Simulation summary

We ran DFT-r2SCAN on monoclinic Ti3SnO8 [P2, #3] and found that its lattice thermal conductivity along a at 300 K by the Boltzmann equation in r2SCAN is 8.16 W/(m K), its lattice thermal conductivity along b at 300 K by the Boltzmann equation in r2SCAN is 5.64 W/(m K), its lattice thermal conductivity along c at 300 K by the Boltzmann equation in r2SCAN is 9.50 W/(m K), its free path beyond which half of the heat is carried at 300 K by the Boltzmann equation in r2SCAN is 39.5 nm, its mean lattice thermal conductivity with one isotope of each element at 300 K by the Boltzmann equation in r2SCAN is 7.83 W/(m K) and its share of the heat-carrying phonons' scattering that is by four-phonon collisions at 300 K by the Boltzmann equation in r2SCAN is 4.0 %. We ran r²SCAN+rVV10, averaged at 300 K on RbTlGeS3 [C2/m] and found that its mean hole mass is 1.23 mₑ. When a (103)-oriented tetragonal GdCo2Ge2 surface [I4/mmm, #139] is calculated with DFT-r2SCAN, the surface energy is 1.26 J/m². When monoclinic ZnSbO2Cl [P2_1/m, #11] is calculated with perturbation theory (r²SCAN), the electronic permittivity, as AMSET was given it is 4.5. When orthorhombic TiTaSi [Fmmm, #69] is calculated with DFT-r2SCAN, the shear modulus is 128 GPa and the Young's modulus is 314 GPa. We ran DFT-r2SCAN on monoclinic MnCo2Ni8 [C2/m, #12] and found that its shear modulus is 101 GPa and its Young's modulus is 260 GPa. We ran DFT-r2SCAN on a (101)-oriented tetragonal ThRhSi3 surface [I4mm, #107] and found that its surface energy is 1.58 J/m². We ran DFT-r2SCAN on rhombohedral CoNiSi4 [R-3m, #166] and found that its root-mean-square Fermi velocity is 9.60 10⁵ m/s. We ran Boltzmann equation in PBEsol on trigonal GaGeO3 [P-31m, #162] (temperature: 300) and found that its mean lattice thermal conductivity at 300 K by the Boltzmann equation in PBEsol is 23.72 W/(m K), its lattice thermal conductivity in its worst direction at 300 K by the Boltzmann equation in PBEsol is 17.71 W/(m K), its ratio of the best direction's lattice thermal conductivity to the worst's at 300 K by the Boltzmann equation in PBEsol is 1.51, its mean width of the phonons, as a share of their frequency, at 300 K by the Boltzmann equation in PBEsol is 1.40 % and its share of the lattice thermal conductivity that is tunnelling between modes at 300 K by the Boltzmann equation in PBEsol is 1.74 %. When tetragonal Cd2SnGeP4 [I-4, #82] is calculated with r²SCAN, of the electrons alone, at long wavelengths, the birefringence is 0.039 and the refractive index is 3.283. We ran DFT-r2SCAN on tetragonal Fe2Pt3Al [P4/mmm, #123] and found that its formation energy is -0.58 eV per atom. We ran DFT-r2SCAN on the (0001) surface of MnTiSe4 [P-3m1] and found that its surface energy is 0.04 J/m². We ran DFT-HSE06 on tetragonal NaZn(OH)3 [P4_2bc, #106] and found that its theoretical least direct gap is 5.33 eV. When trigonal BiTiRuO6 [P312, #149] is calculated with DFT-r2SCAN, the highest vibration at Γ, without the longitudinal shift is 666 cm⁻¹, the share of the strongest infrared line in the strength of all is 34 %, the strength of the strongest infrared line is 5665 km/mol per formula unit, the strength per volume of all the infrared lines is 148.52 km/mol per Å³ and the frequency of the strongest infrared line is 391 cm⁻¹. When cubic Ca4S3 [I-43d, #220] is calculated with r²SCAN+rVV10, the largest atomic moment is 0.18 μB, the magnetisation is 0.15 T, the size of the spin polarisation at Fermi level is 100 % and the lead of parallel spins over the best other order is 32 meV per magnetic atom. We ran DFT-r2SCAN on the (311) surface of AgCr2Te4 [Fd-3m] and found that its surface energy is 0.50 J/m².